First-principles data

Calculations on an isolated neutral Os–Hg atom pair (lowest unrestricted SCF solution located) with scalar-relativistic PBE0 (remark: unlike r2SCAN's) yield a net number of unpaired electrons at 2 Å of 2.